Computed values

MACE-MPA-0 (machine-learned potential) run on Cd5SSe4 (R3m) finished: formation energy = -0.6 eV per atom
DFT (PBEsol) run on Ru5Ga3 (Cmmm) (remark: doubtful: it includes the strain energy of another functional's geometry) finished: formation energy = -0.1 eV per atom
WC run on HfTa2C3 (I4/mmm) (remark: doubtful: it includes the strain energy of another functional's geometry) finished: formation energy = -0.9 eV per atom
MACE-MPA-0 (machine-learned potential) run on TaTiC (P-3m1, No. 164) finished: elastic constant C44 = 37.24 GPa, Poisson's ratio (Hill average) = 0.334, longitudinal speed of sound in a polycrystal = 5.375 km/s, transverse speed of sound in a polycrystal = 2.681 km/s, elastic Debye temperature = 376.8 K
DFT (PBEsol) run on ScGa2AlN4 (P-42m) finished: calculated smallest direct gap = 2.693 eV
DFT (PBEsol) run on ordered ReS1.5Te0.5 (P3m1, No. 156), in the Nb2S3Te lattice finished: density of states within about 0.2 eV of the Fermi level = 0.861 states/eV per atom
PET-OMat-S (machine-learned potential) run on PbZnSSe (R3m, No. 160) (remark: without LO-TO splitting) finished: highest zone-center phonon = 295 cm⁻¹
MS2 run on Li2HfN2 (P-3m1) (remark: without LO-TO splitting) finished: highest zone-center phonon = 658 cm⁻¹
DFT (PBEsol) run on InGa3Al3As7 (Cm, No. 8) finished: electron effective mass = 0.06 electron masses
PET-MAD-S 1.6 (machine-learned potential) run on Cs2CuGaI6 (Fm-3m, No. 225) finished: formation energy = -1.1 eV per atom
r2SCAN meta-GGA run on HfSiO4 (F-43m, No. 216), under 1.5 GPa pressure finished: calculated band gap = 5.4 eV; vs experiment: HfSiO4 (amorphous) at ambient pressure: band gap 6.0 eV
revPBE run on La2YLuO6 (P3m1, No. 156), +0.5% uniaxial deformation along [11-20] finished: calculated smallest direct gap = 3.570 eV
BLYP run on NiCoSi2 (P4/mmm, No. 123), in the RuCoSi2 lattice finished: density of states within about 0.2 eV of the Fermi level = 0.607 states/eV per atom, mean Fermi velocity = 3.991 10⁵ m/s
r2SCAN meta-GGA run on LaAuCoGe2 (I-4m2) finished: calculated band gap = 0.0 eV
PET-MAD-S 1.6 (machine-learned potential) run on In2NSb (P-4m2, No. 115) finished: shear modulus (Hill average) = 19.11 GPa, Young's modulus (Hill average) = 52.62 GPa, elastic constant C11 = 90.10 GPa, elastic constant C12 = 63.85 GPa, elastic constant C13 = 59.95 GPa, elastic constant C33 = 92.08 GPa
rev-vdW-DF2 run on Pb2Si2Ge3C (Fmm2, No. 42), in the Sn2Si2Ge3C lattice finished: density of states at the Fermi level = 0.143 states/eV per atom